| crystal | system | functional | remark | result |
|---|---|---|---|---|
| the gas-phase protolysis Ti(N(CH3)2)4 + N2H4 → Ti(N(CH3)2)3(NH2NH) + HN(CH3)2 | - | ωB97X-D3(BJ) | - | reacting Ti-N bond length in reactant 1 1.90 Å; MBO of the reacting Ti–N bond in reactant 1 0.96; Hirshfeld charge of Ti in the first reactant 0.51 e; bond distance d(H–N) (reactant 2, reacting bond) 1.02 Å; Mayer's bond order for the reacting hydrogen-nitrogen bond in the second-listed reactant 0.99 |
| first transition state in the aqueous cleavage of the Ti-N bond of Ti(OH)3-NH2 (a cluster model of the oxidised surface of a nitride of Ti) by H2O2 (keeping its O-O bond) | 3 further explicit waters, etchant at 1 mol/L, a path on which the metal first binds the new group; at this point: Ti-O forms | B3LYP-D4/C-PCM | - | Ti–N distance to the leaving group 2.215 Å; imag. freq. (abs. value) 73 cm^-1; incipient Ti–O bond length 3.130 Å; angle θ between the incipient bond and the bond to the leaving group (LG) 67 ° |
| first intermediate in the aqueous cleavage of the Ti-N bond of Ti(OH)3-NHTi(OH)3 (a cluster model of the oxidised surface of a nitride of Ti) by two HF | 3 further explicit waters, etchant at 1 mol/L, its parts already together, a path on which the metal first binds the new group; at this point: with the bond whole and a new group other than water on the metal | B3LYP-D4/C-PCM | - | Ti–N distance to the leaving group 2.123 Å; d(Ti–F) of the new bond 1.884 Å; angle between the newly formed bond and the leaving-group bond 87 ° |
| gaseous Ti(NMe2)(OH)2⁻ | singlet, anion of: (dimethylamido)dihydroxotitanium | ωB97X-D3(BJ) | a ground state's spin is unsure | interatomic distance d(Ti-N) 1.955 Å; titanium–oxygen distance (centre to ligand) 1.886 Å; angle subtended at Ti by N and O 117 °; angle subtended at Ti by two O atoms 124 ° |